Calculated properties

[rev-vdW-DF2//r2SCAN+rVV10] clean Ge(111)-2×2 adatom surface, neutral Te atom on Ge's site, 1.66 nm² cell (remark: r2SCAN+rVV10 missed its lab check; includes a rearrangement of the surface): segregation energy from the sixth atomic layer to an adatom's place (negative if favourable) = -2.14 eV, segregation energy from the sixth atomic layer to the top atomic layer (a site that bears an adatom) (negative if favourable) = -1.81 eV, segregation energy from the sixth atomic layer to the top atomic layer (a threefold site) (negative if favourable) = -1.86 eV, segregation energy from the sixth atomic layer to the second atomic layer (negative if favourable) = -1.23 eV, segregation energy from the sixth atomic layer to the third atomic layer (negative if favourable) = -0.70 eV
[rev-vdW-DF2//r2SCAN+rVV10] clean Ge(111)-2×2 adatom surface, neutral Sb atom on Ge's site, 1.66 nm² cell (remark: r2SCAN+rVV10 missed its lab check): segregation energy from the sixth atomic layer to an adatom's place (negative if favourable) = -0.97 eV, segregation energy from the sixth atomic layer to the top atomic layer (a site that bears an adatom) (negative if favourable) = -0.82 eV, segregation energy from the sixth atomic layer to the top atomic layer (a threefold site) (negative if favourable) = -0.96 eV, segregation energy from the sixth atomic layer to the third atomic layer (negative if favourable) = -0.28 eV
[rev-vdW-DF2//r2SCAN+rVV10] clean Si(111)-2×2 adatom surface, neutral N atom on Si's site, 1.54 nm² cell (remark: r2SCAN+rVV10 missed its lab check; includes a rearrangement of the surface): segregation energy from the sixth atomic layer to an adatom's place (negative if favourable) = -0.36 eV, segregation energy from the sixth atomic layer to the top atomic layer (a site that bears an adatom) (negative if favourable) = -1.02 eV, segregation energy from the sixth atomic layer to the top atomic layer (a threefold site) (negative if favourable) = -1.99 eV, segregation energy from the sixth atomic layer to the second atomic layer (negative if favourable) = -1.14 eV, segregation energy from the sixth atomic layer to the third atomic layer (negative if favourable) = -0.98 eV